| Crystal | System | Theory | Remark | Result |
|---|---|---|---|---|
| clean β-Ga₂O₃(010) surface | surface Ga atom (bonded to 3 O, and to Cl of the adsorbate; level with the adsorbate-free surface's top heavy atom) beside reacted Cl2 (split into Cl (on O) and Cl (on Ga)), 0.73 nm⁻² coverage | r2SCAN ΔSCF on r2SCAN+rVV10 geometries | its lab check passed, but had no case like this; the surface is metastable, as it has a lower form; other products may be lower | Ga 2p3/2 relative binding energy (substrate line set to zero) 1.05 eV; ΔBE_initial(Ga 2p3/2) vs. substrate peak 1.13 eV; Ga 2p3/2 final-state shift vs. the substrate line -0.08 eV |
| pristine GaN (101̄0) facet | surface Ga atom (bonded to 3 N, and to C of the adsorbate; 0.2 Å above the adsorbate-free surface's top heavy atom) beside reacted Pt(MeCp)Me3 (split into C8H13Pt (on Ga and N) and CH3 (on Ga)), 1.01 nm⁻² coverage | HSE06 ΔSCF on r2SCAN+rVV10 geometries | its lab check passed, but had no case like this; other products may be lower | Ga 2p3/2 relative binding energy (substrate line set to zero) -0.05 eV |